First-principles data

| Crystal | Symmetry | System | Theory | Remark | Result |
|---|---|---|---|---|---|
| ZrWTaC₃ | No. 156 | - | revPBE | - | density of states N(E) averaged over approximately E_F ± 0.2 eV 0.344 states/eV per atom |
| GeSSe | No. 164 | - | r2SCAN+rVV10 | - | density of states N(E) averaged over approximately E_F ± 0.2 eV 0.146 states/eV per atom |
| Mn2SbPSe6 | - | sheet | PBEsol | not the ground state | density of states N(E) averaged over approximately E_F ± 0.2 eV 0.438 states/eV per atom; degree of spin polarisation around E_F 45.01 %; highest spin moment of any atom 3.571 μ_B |
| WVSe4 | Cmmm | - | PBE | - | density of states N(E) averaged over approximately E_F ± 0.2 eV 0.856 states/eV per atom; degree of spin polarisation around E_F 13.11 %; highest spin moment of any atom 0.751 μ_B |